O vacancy in amorphous In–Zn–O with a cation ratio In:Zn of 1:2 (simulation cell of 156 atoms, sample ID 2) was studied in r²SCAN (remark: a learned potential made the glass; not checked against measurements; corrected for the glass's own relaxation), where its long-range migration barrier from the deepest site (charge +2) equals 1.26 eV.
interstitial hydrogen in amorphous indium zinc oxide (In:Zn = 1:1) (simulation cell of 162 atoms, sample ID 7) was studied in DD-PBE0 (remark: a learned potential made the glass; the activation energy is too high, to judge by measurements), where its long-range migration barrier from the deepest site (charge +1) equals 1.19 eV.
Within HISS, an O vacancy in amorphous In-Ga-Zn oxide (In:Ga:Zn = 2:1:2) (161-atom sample no. 3) (remark: a learned potential made the glass; not checked against measurements) is found to have a long-range migration barrier from the deepest site (charge +2) of 1.55 eV.
interstitial hydrogen in amorphous indium gallium zinc oxide (In:Ga:Zn = 1:2:1) (simulation cell of 171 atoms, sample ID 7) was studied in HISS (remark: a learned potential made the glass; the activation energy is too high, to judge by measurements), where its long-range migration barrier from the deepest site (charge +1) equals 1.33 eV.